{"compound": "HfZrO4 (HZO)", "space_group": "Pc", "system": "C_O-Ti_Hf complex, polar orthorhombic phase, Hf and Zr in alternate (001) planes, charge +1, spin 1/2, on the O site with 2 Hf and 1 Zr at a mean 2.11 Å, about C1 symmetry, nucleus: Zr with 6 O at 2.03 to 2.28 Å and 1 C at 2.59 Å, 2.59 Å from the atom with the most spin", "method": "r²SCAN on HSE06 geometries", "remark": "hardly checked against measurements for such a metal; this charge is never the stable one; the isotropic part is numerically unsure by about 3 MHz; the isotropic part lacks core polarization; in a test radical the isotropic part was over 25% off the all-electron value", "⁹¹Zr isotropic hyperfine coupling constant [MHz]": -64.9}
{"compound": "monoclinic ZrO2", "space_group": "P21/c", "system": "Ta on Zr's site next to interstitial H, charge -1, spin 1/2, about C1 symmetry, nucleus: Zr with 7 O at 2.07 to 2.26 Å, 3.53 Å from the atom with the most spin", "method": "DD-PBE0 on HSE06 geometries", "remark": "hardly checked against measurements for such a metal; the isotropic part is numerically unsure by about 3 MHz; the isotropic part lacks core polarization", "⁹¹Zr isotropic hyperfine coupling constant [MHz]": -5.05}